First-principles data

1. N at the Σ5 (310)[001] symmetric tilt boundary in body-centred cubic W, interstitial solute, 6.3×10¹⁴ atoms/cm²: PBEsol with spin–orbit coupling + Landauer transport (remark: the same calculation in r2SCAN missed its lab check on pure metals' clean boundaries; the solute changed the boundary's structure; may not be converged) impurity-induced excess boundary resistance (resistance × area) 0.59 fΩ m², resistance–area product (RA) 1.83 fΩ m², electron reflection coefficient R (mean) 59.6 %, area-normalised Landauer conductance, G/A 0.3261 ×10¹⁵ S/m²
2. zinc-blende InP (space group No. 216), (P(In) + O(P)) complex, charge +1, C3v symmetry, local vibrational mode: the 5th highest of 7 found about its light atoms, in a phonon gap: DFT-r2SCAN (remark: its lab check passed, but had no case like this; further local modes may be missing) wave number within the harmonic approximation 221 cm^-1, harmonic LVM frequency with the defect's ¹⁶O replaced by ¹⁸O 211 cm^-1
3. clean Cu(111), surface Cu atom (bonded to 9 Cu, and to Cl of the adsorbate; level with the adsorbate-free surface's top heavy atom; one of 3 alike) beside reacted WO2Cl2 (split into ClO2W (on Cu) and Cl (on Cu)), areal coverage of 1.14 per square nanometer: PBEsol ΔSCF on r2SCAN+rVV10 geometries (remark: its lab check passed, but had no case like this; other products may be lower) binding energy of the Cu 2p3/2 photoemission line (zero at the Fermi level, calibrated using one measured line) 932.60 eV, Cu 2p3/2 BE shift from the substrate signal -0.21 eV
4. amorphous In-Ga-Zn-O (In:Ga:Zn = 2:1:3), O atom (neighbours Zn at 2.01 Å (which has 4 O), In at 2.13 Å (5 O), In at 2.16 Å (5 O), In at 2.23 Å (5 O); 2.6 Å from the defect) at an O vacancy holding two H (charge 0; as two H on metals; the missing O was bonded to 3 In and 1 Zn; nearest metals In at 2.0 Å, In at 2.1 Å, Zn at 2.5 Å, In at 2.6 Å and Zn at 3.2 Å): r2SCAN ΔSCF (remark: not checked against measurements; a learned potential made the glass) core-electron binding energy shift ΔCEBE of O 1s from the O mean in the defect-free film 0.06 eV
5. SiH3 adsorbed on Si-terminated NiSi2(111) precovered with 7.8 Cl per nm², 1.15 nm² cell: rev-vdW-DF2 (remark: the surface itself rearranges; the layer rearranges into a higher form than its reference, and a lower one may exist) shortest bond from adsorbate Si to surface Si 2.37 Å, length of the Si–H bond in the adsorbed state 1.49 Å
6. interfacial diffusion of Pd along the Ti-terminated Cu(111)–TiN(111) coincidence boundary, coincidence-site match of 4:3 surface cells, θ = 30°, TiN strain -2.4%, -2.4%: RPBE (remark: the same calculation in r2SCAN missed its lab check; an idealized interface; may depend on the cell's width) segregation energy from the Cu lattice interior, most stable bulk site as reference (negative = stable segregation) -0.26 eV
7. cubic SrTiO3 (Pm-3m) with La on 12.5% of the Sr sites (2.1×10²¹ cm⁻³), periodic array of neutral dopants, at the undoped r2SCAN lattice, no spin-orbit coupling: TASK on r2SCAN geometries (remark: the same calculation in HSE06 missed its lab check; forms that distort the whole host were lower) Fermi level with the valence band maximum set to zero 3.167 eV, optical effective mass of electrons m*_opt 0.835 m_0, Drude plasma frequency 1.86 eV
8. α-Al2O3 (space group R-3c), C on O's site next to a vacancy of O, charge -1, C1 symmetry, local vibrational mode: the highest of 2: DFT-r2SCAN (remark: its lab check passed, but had no case like this) wave number within the harmonic approximation 1061 cm^-1, harmonic wavenumber ν̃ with the defect's carbon-12 atom replaced by carbon-13 1027 cm^-1
9. amorphous In-Ga-Zn-O (In:Ga:Zn = 1:1:2), O atom (bonded to 1 Ga and 2 Zn; to 1 Ga and 3 Zn without the defect; 1.80 Å from the defect) at an O vacancy holding two H (charge +2; as one H on metal and a hydroxyl; the missing O was bonded to 2 In and 2 Zn; nearest metals Zn at 1.9 Å, In at 2.2 Å, In at 2.5 Å, Zn at 2.6 Å and Ga at 3.3 Å): DFT-r2SCAN (remark: such values missed their lab check; a learned potential made the glass) ¹⁷O quadrupole coupling C_Q (eQV_zz/h) 4.34 MHz, quadrupolar asymmetry parameter η_Q 0.34
10. an N vacancy with added F near the interface of Al2SiO5 on GaN(0001), 0.8 Å into the GaN from interface 2, the N face, (000-1), of GaN against Al2SiO5: HISS (remark: one site in one model; one charge is only metastable; includes a wider rearrangement of the stack; the same calculation in HSE06 missed its lab check) trap energy E_T − E_V for the +2/+1 transition, with respect to the GaN valence band 4.24 eV
11. MgCl2(10-14), reaction Mg(PF3)* + 2 Cl* → Mg vacancy + MgCl2(PF3)(g) at a top Mg atom (originally bonded to 5 Cl), 1.56 nm² cell: rev-vdW-DF2//r2SCAN+rVV10 (remark: not checked against measurements) desorption energy of the etching product 3.13 eV
12. amorphous In-Ga-Zn-O (In:Ga:Zn = 5:1:3), In atom (bonded to 5 O and 1 H; to 5 O without the defect; 2.07 Å from the defect) at an O vacancy holding one H (charge -1; as H on metal; the missing O was bonded to 3 In and 1 Zn; nearest metals In at 1.6 Å, In at 2.0 Å, Zn at 2.1 Å, In at 2.7 Å and In at 3.4 Å): DFT-r2SCAN (remark: such values missed their lab check, which had only other elements; a learned potential made the glass; it may ionize in a larger cell; metals trap two of the electrons, and in HSE06 such forms are almost never as stable as charge +1) nuclear quadrupole interaction constant C_Q(¹¹⁵In) -132 MHz, quadrupolar asymmetry parameter η_Q 0.61